hybrid DFT (HSE06) predicts that ZrNbGa2Sb2 (space group P4mm) has an electronic DOS in a window of about ±0.2 eV centered on the Fermi energy of 0.463 states/eV per atom, a G_VRH of 61.67 GPa, an E_Hill of 155.8 GPa, an elastic stiffness constant C11 of 154.6 GPa, an elastic stiffness constant C12 of 84.06 GPa and an elastic stiffness constant C13 of 83.11 GPa.
r2SCAN+SOC gives SrCuO2 (space group Cmcm) (at 7.5 GPa) an electronic DOS in a window of about ±0.2 eV centered on the Fermi energy of 0.164 states/eV per atom.
DFT-PBEsol predicts that GaHg3Ba2 (space group Pmm2) (remark: doubtful) has an electronic DOS in a window of about ±0.2 eV centered on the Fermi energy of 0.565 states/eV per atom.
DFT-PBEsol gives Sn2Ru3Si (space group Cmmm) an electronic DOS in a window of about ±0.2 eV centered on the Fermi energy of 0.329 states/eV per atom, a G_VRH of 62.24 GPa, an E_Hill of 169.8 GPa, a Poisson's ratio (Hill) of 0.364, a polycrystalline longitudinal elastic wave velocity vl of 5.283 km/s and a vt (polycrystal) of 2.441 km/s.
MS2 gives TaHfSi (space group P4/nmm) an electronic DOS in a window of about ±0.2 eV centered on the Fermi energy of 0.404 states/eV per atom.
hybrid DFT (HSE06) predicts that PdWHf2 (space group P4/mmm) (uniaxial [110] strain of +4.5%, laterally clamped) has an electronic DOS in a window of about ±0.2 eV centered on the Fermi energy of 0.584 states/eV per atom, a mean Fermi velocity ⟨vF⟩ of 5.024 10⁵ m/s, an E_strain of 29.00 meV atom⁻¹ and a uniaxial stress (+ tensile, − compressive) of 10.90 GPa.
DFT (LDA) predicts that IrZnCuGa (space group F-43m) has an electronic DOS in a window of about ±0.2 eV centered on the Fermi energy of 0.376 states/eV per atom and a mean Fermi velocity ⟨vF⟩ of 8.247 10⁵ m/s.
Experimentally, SnMn3 (phase not stated) has an ordered moment of 3 μB (for Mn, approximate, non-collinear 120 degree order). HISS predicts that SnMn3 (space group Pm-3m) (remark: not the ground state) has an electronic DOS in a window of about ±0.2 eV centered on the Fermi energy of 0.430 states/eV per atom, a spin polarization P close to the Fermi level of -49.03 % and a max. atomic spin moment ms of 4.561 μB.
SCAN gives CuPdRuNb (space group Pmmm) an electronic DOS in a window of about ±0.2 eV centered on the Fermi energy of 0.236 states/eV per atom and a mean Fermi velocity ⟨vF⟩ of 4.797 10⁵ m/s.
HSE12 predicts that AgSn2 (space group I4/mcm) has an electronic DOS in a window of about ±0.2 eV centered on the Fermi energy of 0.380 states/eV per atom.
DFT (r2SCAN) predicts that TiZr2WN4 (space group Pmm2) has an electronic DOS in a window of about ±0.2 eV centered on the Fermi energy of 0.388 states/eV per atom.
DFT (LDA) gives Ru2Mo (space group P-6m2) an electronic DOS in a window of about ±0.2 eV centered on the Fermi energy of 0.904 states/eV per atom.
AM05 predicts that PdNi2InSb (space group P3m1) (at 10 GPa) has an electronic DOS in a window of about ±0.2 eV centered on the Fermi energy of 0.482 states/eV per atom.
hybrid DFT (HSE06) gives AlB2-type TaB2 (uniaxial [11-20] strain of -3%, laterally clamped) an electronic DOS in a window of about ±0.2 eV centered on the Fermi energy of 0.272 states/eV per atom, a mean Fermi velocity ⟨vF⟩ of 10.59 10⁵ m/s, an E_strain of 17.83 meV atom⁻¹ and a uniaxial stress (+ tensile, − compressive) of -22.14 GPa.
vdW-DF-cx gives SnSTe (space group R-3m) (same cell size and shape as TiSTe) an electronic DOS in a window of about ±0.2 eV centered on the Fermi energy of 0.449 states/eV per atom.
DFT (LDA) predicts that Hf2Ge (space group I4/mcm) ([001], [110] shear strain component = +1.5%) has an electronic DOS in a window of about ±0.2 eV centered on the Fermi energy of 0.403 states/eV per atom.
optB88-vdW gives CrAg8 (space group I4/mmm) an electronic DOS in a window of about ±0.2 eV centered on the Fermi energy of 0.304 states/eV per atom, a spin polarization P close to the Fermi level of -13.18 % and a max. atomic spin moment ms of 3.883 μB.
hybrid DFT (HSE06) gives NbO (space group P4/nmm) (same cell size and shape as VO) an electronic DOS in a window of about ±0.2 eV centered on the Fermi energy of 0.262 states/eV per atom and a mean Fermi velocity ⟨vF⟩ of 9.353 10⁵ m/s.
HISS predicts that Cu5V (space group Cmmm) (remark: not the ground state; doubtful: the cell isn't fully relaxed) has an electronic DOS in a window of about ±0.2 eV centered on the Fermi energy of 0.235 states/eV per atom, a spin polarization P close to the Fermi level of -27.33 % and a max. atomic spin moment ms of 2.497 μB.
DFT (r2SCAN) predicts that RhMo4 (space group R-3m) has an electronic DOS in a window of about ±0.2 eV centered on the Fermi energy of 1.007 states/eV per atom, a Drude plasma energy ħω_p averaged over directions of 5.281 eV, an in-plane Drude plasma frequency of 4.878 eV, a product of resistivity and electron mean free path, averaged over directions of 8.319 10⁻¹⁶ Ω m², a basal-plane ρλ of 9.570 10⁻¹⁶ Ω m² and a product of resistivity and electron mean free path along the c direction of 6.594 10⁻¹⁶ Ω m².
DFT-PBEsol predicts that PtAs (space group P-3m1) has an electronic DOS in a window of about ±0.2 eV centered on the Fermi energy of 0.361 states/eV per atom, a mean Fermi velocity ⟨vF⟩ of 9.041 10⁵ m/s, a Drude plasma energy ħω_p averaged over directions of 6.741 eV, an in-plane Drude plasma frequency of 7.231 eV, an intraband plasma frequency ωp (E ∥ c) of 5.636 eV and a product of resistivity and electron mean free path, averaged over directions of 10.78 10⁻¹⁶ Ω m².
DFT (r2SCAN) predicts that InZrLu2O (space group P4/mmm) has an electronic DOS in a window of about ±0.2 eV centered on the Fermi energy of 0.619 states/eV per atom, a Drude plasma energy ħω_p averaged over directions of 3.816 eV, an in-plane Drude plasma frequency of 3.800 eV, an intraband plasma frequency ωp (E ∥ c) of 3.848 eV, a product of resistivity and electron mean free path, averaged over directions of 15.36 10⁻¹⁶ Ω m² and a basal-plane ρλ of 14.64 10⁻¹⁶ Ω m².
hybrid DFT (HSE06) gives Al4Ru5Ta (space group P4/mmm) an electronic DOS in a window of about ±0.2 eV centered on the Fermi energy of 0.404 states/eV per atom.
SOGGA gives MgBa3O (space group Pm-3m) (ε_biax = -2% in the (001) plane) an electronic DOS in a window of about ±0.2 eV centered on the Fermi energy of 0.954 states/eV per atom, an E_strain of 2.671 meV atom⁻¹ and an average of the two in-plane principal stresses (tension taken as positive) of -0.719 GPa.